When undoped SrO (Fm-3m) is measured, the band gap is 6.0 eV.
Q: What does hybrid DFT (HSE06) give for the point defect Ce_Sr in rock salt strontium oxide in Fm-3m, #225 (1 of 16 replaced) (remark: doubtful: the moment doesn't fit the electron count, so bands are partly filled on this k-mesh)?
A: The calculated maximum bandgap in the neighbourhood of the Fermi energy is 2.361 eV, the calculated highest occupied to lowest unoccupied eigenvalue gap is 0.000 eV, the total spin magnetic moment of the cell is 1 Bohr magnetons and the maximum local spin moment is 0.972 Bohr magnetons.